bismuth orthoniobate (P-4m2, tetragonal) by DFT-PBEsol → harmonic mean of the directional hole effective masses 0.754 m_0
ordered K₀.₅Li₀.₅TaO₃ (R3, rhombohedral) by SevenNet-l3i5 (machine-learned potential) → lowest q = 0 optical phonon frequency ν_opt (minus sign if imaginary) 71.16 1/cm
As5P3O12 (P1) by DFT (LDA) → E_form -1.44 eV per atom
bct indium metal, under biaxial strain of +1.2% in the (001) plane by DFT-PBE → ρ 6.872 g/cc, average nearest-neighbor distance 3.359 Å, (001) out-of-plane strain -1.482 %; vs expt.: unstrained In (A6, I4/mmm): density = 7.31 g/cm³ (298 K)